{"formula": "Sc5Mn4Pd", "sg": "#123", "xc": "r²SCAN", "calculated band-gap energy [eV]": 0.00}
{"formula": "YScAl2N4", "sg": "#119", "xc": "HSE", "calculated Eg^dir [eV]": 2.119, "hole conductivity effective mass (directional harmonic mean) [mₑ]": 0.424}